## Ca3PdCu (P21/m)
HSE12s+SOC results
DOS near EF (about ±0.2 eV): 0.414 states/eV per atom